DFT (LDA) run on AbbA BccB → AbbA CaaC sliding transition in GaSe-type Ga₂SSe bilayers with Se faces at the interface (S-Ga-Ga-Se below, Se-Ga-Ga-S above), sites lettered from the bottom, anions in capitals (remark: not checked against measurements; the LDA lacks long-range dispersion) finished: interlayer binding energy = 8.80 meV/Å²
rev-vdW-DF2 run on a stack of MoS2, MoS2 and WS2 (bottom to top) in AbA CaC AcA stacking, sites lettered from the bottom, anions in capitals, strained to a common lattice (remark: not checked against measurements; this method probably binds layers somewhat too strongly) finished: interlayer binding energy per van der Waals gap = 22.71 meV/Å²
optB86b-vdW run on 3-layer stack of MoSi2N4 in AbBcBbA CaAbAaC AbBcBbA stacking, sites lettered from the bottom, anions in capitals (remark: not checked against measurements; this method probably binds layers somewhat too strongly) finished: interlayer binding energy per van der Waals gap = 26.86 meV/Å²
rev-vdW-DF2 run on a bilayer of α-In2Se3-type Ga2Te3 (fourfold side down) sliding from AbBcA BaAcB to AbBcA CbBaC stacking, sites lettered from the bottom, anions in capitals (remark: not checked against measurements; rough, as the gap is nearly or fully closed; a layer's own planes slip at some shifts, so it may keep its form only by symmetry; sensitive to the choice of valence shells) finished: interlayer binding energy (in AbBcA CbBaC stacking) = 18.99 meV/Å²
optB86b-vdW run on PtSe₂ monolayer on a polar CuBiP₂S₆ monolayer, √3×√3 on 1×1 cells, rotated by 30°, the polar layer strained to fit, the polar layer's dipole away from PtSe2, which lies on its side without the Cu (remark: not checked against measurements; sensitive to the choice of valence shells) finished: interlayer binding energy = 19.93 meV/Å², perpendicular distance between facing atomic planes of neighbouring layers = 3.050 Å
r2SCAN+rVV10 run on 6-layer WS₂ in AbA BcB AbA CaC BcB CaC stacking, sites lettered from the bottom, anions in capitals (remark: not checked against measurements) finished: interlayer binding energy per van der Waals gap = 22.39 meV/Å²
rev-vdW-DF2 run on 4-layer stack of BN in Ab Bc Ca Bc stacking, sites lettered from the bottom, anions in capitals (remark: not checked against measurements; this method probably binds layers somewhat too strongly) finished: interlayer binding energy per van der Waals gap = 21.13 meV/Å²
rev-vdW-DF2 run on a bilayer of GaSe-type In2SeTe (Se-In-In-Te from the bottom) on GaSe-type In2SeTe (Te-In-In-Se from the bottom) sliding from AbbA BaaB to AbbA CbbC stacking, sites lettered from the bottom, anions in capitals (remark: not checked against measurements; sensitive to the choice of valence shells) finished: interlayer binding energy (in AbbA CbbC stacking) = 16.60 meV/Å², barrier to interlayer sliding starting from AbbA CbbC stacking = 36.38 meV per unit cell, sliding barrier per area (out of AbbA CbbC stacking) = 2.401 meV/Å², sliding barrier height leaving AbbA BaaB stacking = 17.25 meV per unit cell, peak interlayer shear stress (out of AbbA CbbC stacking) = 485 MPa
DFT (LDA) run on bilayer of GaSe-type GaInS2 (S-In-Ga-S from the bottom) on GaSe-type GaInS2 (S-Ga-In-S from the bottom) sliding from AbbA BccB to AbbA CaaC stacking, sites lettered from the bottom, anions in capitals (remark: not checked against measurements; the LDA lacks long-range dispersion) finished: interlayer binding energy = 9.03 meV/Å²
rev-vdW-DF2 run on bilayer of MoSiGeN4 (N-Si-N-Mo-N-Ge-N from the bottom) on WSi2N4 sliding from AbBcBbA BcCaCcB to AbBcBbA CaAbAaC stacking, sites lettered from the bottom, anions in capitals, strained to a common lattice (remark: not checked against measurements; this method probably binds layers somewhat too strongly) finished: interlayer binding energy (in AbBcBbA BcCaCcB stacking) = 23.20 meV/Å², sliding barrier (out of AbBcBbA BcCaCcB stacking) = 12.35 meV per unit cell, sliding barrier per area (out of AbBcBbA BcCaCcB stacking) = 1.661 meV/Å², sliding barrier (out of AbBcBbA CaAbAaC stacking) = 12.25 meV per unit cell
r2SCAN+rVV10 run on bilayer of HfSSe (Se-Hf-S from the bottom) on GaSe sliding from AbbA BaC to AbbA CbA stacking, sites lettered from the bottom, anions in capitals, strained to a common lattice (remark: not checked against measurements) finished: interlayer binding energy (in AbbA CbA stacking) = 16.18 meV/Å², sliding barrier out of AbbA CbA stacking = 18.49 meV per unit cell, sliding barrier per area (out of AbbA CbA stacking) = 1.544 meV/Å², interlayer slip barrier from AbbA BaC stacking = 8.99 meV per unit cell
rev-vdW-DF2 run on HfSSe (Se-Hf-S from the bottom) on ZrS₂ bilayer sliding from AbC AbC to AbC BcA stacking, sites lettered from the bottom, anions in capitals, strained to a common lattice (remark: not checked against measurements; sensitive to the choice of valence shells) finished: interlayer binding energy for AbC AbC stacking = 19.78 meV/Å², barrier for layer sliding away from the AbC AbC registry = 32.82 meV per unit cell, energy barrier per unit area for interlayer sliding away from AbC AbC stacking = 2.819 meV/Å², barrier for layer sliding away from the AbC BcA registry = 2.70 meV per unit cell, maximum lateral shear stress between the layers, starting from AbC AbC stacking = 515 MPa
optB86b-vdW run on a stack of α-In2Se3-type In2S3 (fourfold side up), α-In2Se3-type In2S3 (fourfold side up) and α-In2Se3-type In2S3 (fourfold side down) (bottom to top) in AcBbA BaCcB CaAbC stacking, sites lettered from the bottom, anions in capitals (remark: not checked against measurements; rough, as the gap is nearly or fully closed; this method probably binds layers somewhat too strongly) finished: interlayer binding energy per van der Waals gap = 19.30 meV/Å²
rev-vdW-DF2 run on bilayer of GaSe-type Ga2SSe (Se-Ga-Ga-S from the bottom) on SnS2 sliding from AbC AbbA to AbC BccB stacking, sites lettered from the bottom, anions in capitals, strained to a common lattice (remark: not checked against measurements; sensitive to the choice of valence shells) finished: interlayer binding energy (in AbC AbbA stacking) = 16.71 meV/Å², sliding barrier per unit cell out of AbC AbbA stacking = 17.19 meV per unit cell, area-normalized sliding barrier for sliding away from AbC AbbA stacking = 1.462 meV/Å², sliding energy barrier per cell from AbC BccB stacking = 14.51 meV per unit cell, peak interlayer shear stress (out of AbC AbbA stacking) = 344 MPa
rev-vdW-DF2 run on vertical heterostructure of one BN monolayer on one polar α-In₂Se₃-type Al₂Se₃ monolayer, √7×√7 on √3×√3 cells, rotated by 11°, the polar layer strained to fit, the polar layer's dipole towards BN, which lies on its fourfold side (remark: not checked against measurements; sensitive to the choice of valence shells) finished: interlayer binding energy = 15.01 meV/Å², perpendicular distance between facing atomic planes of neighbouring layers = 3.480 Å
optB86b-vdW run on 3-layer MoSe₂ with mixed 3R/2H stacking (AbA BcB CbC), sites lettered from the bottom, anions in capitals (remark: not checked against measurements; sensitive to the choice of valence shells) finished: interlayer binding energy per van der Waals gap = 25.14 meV/Å²
rev-vdW-DF2 run on 5-layer WSe₂ (stacking AbA, CaC, AbA, BaB, AcA), sites lettered from the bottom, anions in capitals (remark: not checked against measurements; sensitive to the choice of valence shells) finished: interlayer binding energy per van der Waals gap = 22.63 meV/Å²
optB86b-vdW run on monolayer HfS₂ on monolayer GaS in parallel alignment, on sliding from AbbA BcA to AbbA CaB registry, sites lettered from the bottom, anions in capitals, strained to a common lattice (remark: not checked against measurements; this method probably binds layers somewhat too strongly) finished: interlayer binding energy (in AbbA BcA stacking) = 20.51 meV/Å², ΔE_slide from AbbA BcA stacking = 18.71 meV per unit cell, sliding barrier per area (out of AbbA BcA stacking) = 1.665 meV/Å², interlayer slip barrier from AbbA CaB stacking = 7.37 meV per unit cell
rev-vdW-DF2 run on monolayer GaSe-type InS on a polar monolayer of α-In2Se3-type In2S3, 1×1 on 1×1 cells, the polar layer strained to fit, the polar layer's dipole towards GaSe-type InS, which lies on its fourfold side (remark: not checked against measurements; this method probably binds layers somewhat too strongly) finished: interlayer binding energy = 15.85 meV/Å²
rev-vdW-DF2 run on MoS₂ monolayer on a polar CuGaP₂Se₆ monolayer, 2×2 on 1×1 cells, the polar layer strained to fit, the polar layer's dipole towards MoS2, which lies on its side with the Cu (remark: not checked against measurements; sensitive to the choice of valence shells) finished: interlayer binding energy = 19.23 meV/Å², perpendicular distance between facing atomic planes of neighbouring layers = 3.290 Å
r2SCAN+rVV10 run on 5-layer stack of InSe in AbbA BccB CaaC BccB AbbA stacking, sites lettered from the bottom, anions in capitals (remark: not checked against measurements) finished: interlayer binding energy per van der Waals gap = 14.89 meV/Å², electrostatic potential offset between vacuum plateaus (top minus bottom) = 0.0 mV, 2D electric polarization along the upward surface normal = 0.000 pC/m
optB86b-vdW run on bilayer of MoSiGeN4 (N-Si-N-Mo-N-Ge-N from the bottom) sliding from AbBcBbA BaAcAaB to AbBcBbA CbBaBbC stacking, sites lettered from the bottom, anions in capitals (remark: not checked against measurements; this method probably binds layers somewhat too strongly) finished: interlayer binding energy (in AbBcBbA BaAcAaB stacking) = 28.69 meV/Å², sliding barrier (out of AbBcBbA BaAcAaB stacking) = 40.27 meV per unit cell, sliding barrier per area (out of AbBcBbA BaAcAaB stacking) = 5.331 meV/Å², sliding barrier (out of AbBcBbA CbBaBbC stacking) = 1.01 meV per unit cell
DFT (LDA) run on a bilayer of α-In2Se3-type Al2Se3 (fourfold side down) sliding from AbBcA BaAcB to AbBcA CbBaC stacking, sites lettered from the bottom, anions in capitals (remark: not checked against measurements; rough, as the gap is nearly or fully closed; the LDA lacks long-range dispersion) finished: interlayer binding energy (in AbBcA BaAcB stacking) = 8.89 meV/Å²
rev-vdW-DF2 run on HfSe₂-supported SnSSe layer (Se-Sn-S bottom to top) under the AbC AcB → AbC BaC sliding transition, sites lettered from the bottom, anions in capitals, strained to a common lattice (remark: not checked against measurements; sensitive to the choice of valence shells) finished: interlayer binding energy density in AbC AcB stacking = 18.74 meV/Å², E_b for sliding out of AbC AcB stacking = 22.33 meV per unit cell, E_b per area for sliding from AbC AcB stacking order = 1.838 meV/Å², E_b for sliding out of AbC BaC stacking = 7.44 meV per unit cell, maximum interlayer shear stress for sliding out of AbC AcB stacking = 382 MPa
rev-vdW-DF2 run on bilayer of α-In2Se3-type In2Te3 (fourfold side down) sliding from AbBcA BcCaB to AbBcA CaAbC stacking, sites lettered from the bottom, anions in capitals (remark: not checked against measurements; rough, as the gap is nearly or fully closed; a layer's own planes slip at some shifts, so it may keep its form only by symmetry; sensitive to the choice of valence shells) finished: interlayer binding energy (in AbBcA BcCaB stacking) = 18.04 meV/Å², peak interlayer shear stress (out of AbBcA BcCaB stacking) = 490 MPa
DFT (LDA) run on GaSe, 4 layers, AbbA CaaC BccB CbbC stacking order, sites lettered from the bottom, anions in capitals (remark: not checked against measurements; the LDA lacks long-range dispersion) finished: interlayer binding energy per van der Waals gap = 8.85 meV/Å²
rev-vdW-DF2 run on monolayer MoS2 on a polar monolayer of α-In2Se3, √7×√7 on 2×2 cells, rotated by 19°, the polar layer strained to fit, the polar layer's dipole towards MoS2, which lies on its fourfold side (remark: not checked against measurements; sensitive to the choice of valence shells) finished: interlayer binding energy = 14.81 meV/Å², perpendicular distance between facing atomic planes of neighbouring layers = 3.290 Å
optB86b-vdW run on bilayer of boron phosphide on MoSSe (Se-Mo-S from the bottom) sliding from AbA Ba to AbA Cb stacking, sites lettered from the bottom, anions in capitals, strained to a common lattice (remark: not checked against measurements; sensitive to the choice of valence shells) finished: interlayer binding energy (in AbA Cb stacking) = 25.45 meV/Å², sliding barrier (out of AbA Cb stacking) = 28.91 meV per unit cell, sliding barrier per area (out of AbA Cb stacking) = 3.224 meV/Å², sliding barrier (out of AbA Ba stacking) = 0.43 meV per unit cell, peak interlayer shear stress (out of AbA Cb stacking) = 598 MPa